First-principles data

Compound, Space group, Case, Method, Compression modulus [GPa]
Y3AlN, "Pm-3m, #221", -, HSE, 94
NaLiAl2O4, R-3m, 1 + 1 superlattice, GGA-PBEsol, 145
CsTaOBr2Cl2, "C2, #5", -, SevenNet-0 (machine-learned potential), 11
CaTiAu2Ge, "I-4m2, #119", -, HSE, 92
BaW2S6, C2/m, -, GGA-PBEsol, 49
RbSr2Ca3, "P4/mmm, #123", -, PET-MAD-S 1.6 (machine-learned potential), 10
Ba2MgSe2Cl2, "I4/mmm, #139", -, PET-OMAD-S (machine-learned potential), 36
BaFeCoP2, I-4m2, -, MACE-MPA-0 (machine-learned potential), 95
VNb3C2N2, "P4/mmm, #123", -, GGA-PBEsol, 327
TiV5, "P-3m1, #164", -, PET-MAD-S 1.6 (machine-learned potential), 124
Cs3NaAu2AsP, "Pm, #6", -, PET-MAD-S 1.6 (machine-learned potential), 16
CdHg2Zn3Te6, "Pmm2, #25", -, PET-OMat-S+D3(BJ) (machine-learned potential), 43
Mg3Zr2TiN6, "C2/m, #12", -, PET-OMAD-S (machine-learned potential), 192
SnSi11, Pmm2, -, GGA-PBEsol, 87
HfGaSi, "Imma, #74", -, PET-OMat-S (machine-learned potential), 112
Zr2TeSe, "Imma, #74", -, rVV10, 46